DFT results

At the PBE0-D3(BJ)//ωB97X-D3(BJ) level, the gas-phase ion-pair formation e⁻ + SiH2(OtBu) → SiH2⁻ + OtBu⁺ (rearranged) + e⁻ (remark: not checked against measurements) shows a thermochemical threshold energy at 0 K of 8.47 eV.